Compound & Space group & System & Theory & Remark & Result \\
\hline
AuCuSn8 & C222, #21 & (100)-oriented surface, film thickness 6.4 Å & WC & doubtful: it includes the strain energy of another functional's geometry & surface energy σ 0.6 J m⁻² \\
MoN3W2 & P-6m2, #187 & (11-20)-oriented surface, film thickness 5.7 Å & PBEsol & - & density of states within about 0.2 eV of the Fermi energy 0.403 states/eV per atom \\